First-principles data

Calculations on the 8-formula-unit perovskite CaTiO$_{3}$ cell containing 1 In in place of Ti and 1 H on interstitial sites (relaxed to zero stress, lowest-energy configuration sampled, SG P1) with DFT-PBEsol (remark: not checked against measurements) yield a calculated bandgap energy of 2.4 eV.
Calculations on anatase-type TiO$_{2}$ with Ti-site co-doping by 2 In and 1 W per 16 formula units (relaxed to zero stress, lowest-energy configuration sampled, SG C2) with DFT (LDA) (remark: not checked against measurements) yield a calculated bandgap energy of 2.1 eV.
Calculations on rock-salt MgO with 2 Zr and 4 Li on Mg sites in a 16-formula-unit supercell (lowest-energy config. found, stress = 0, SG C2/m) with HSE06 on r²SCAN+rVV10 geometries (remark: not checked against measurements) yield a calculated bandgap energy of 6.2 eV.
With r²SCAN+rVV10, we obtain for monolayer Si$_{2}$STe in the SnS structure, Si and S on top, Si and Te at the bottom (geometry optimization started from a polar phase) (remark: not checked against measurements; another form is lower than the polar one) a calculated bandgap energy of 1.0 eV.
With DFT (LDA), we obtain for t-ZrO$_{2}$ (space group P42/nmc) with 1.56% of the anion sites occupied by S (fully relaxed Zr$_{32}$O$_{63}$S supercell) (remark: not checked against measurements) a calculated bandgap energy (counting any defect levels) of 3.1 eV.
Calculations on CaTiO$_{3}$ in the perovskite structure with 2 Ba and 2 Hf substituting for Ca and Ti, respectively, per 8 f.u. (one SQS, cell shape and volume relaxed to zero stress, space group Cc) with DD-PBE0 on r²SCAN+rVV10 geometries (remark: not checked against measurements) yield a calculated bandgap energy of 4.4 eV.
Calculations on ZnO, layered hexagonal, buckling suppressed by constraint, Ce dopant on 4.17% and compensating V$_{cation}$ on 4.17% of cation sites (cell and ions relaxed to zero stress, single Zn$_{44}$Ce$_{2}$O$_{48}$ SQS cell) with DFT-r2SCAN (remark: the same calculation in HSE06 missed its lab check) yield a calculated bandgap energy (counting any defect levels) of 1.4 eV.
Calculations on anatase TiO2 with 1 Sc for Ti and 1 Sb for Ti in 16 formula units (lowest arrangement found, stress-free, space group Pm) with DFT-PBEsol (remark: not checked against measurements) yield a calculated bandgap energy of 2.2 eV.